CuZrGe (I4/mmm) by PET-OMat-S (machine-learned potential) => lowest optical phonon at the zone centre (negative if imaginary) 100.0 cm⁻¹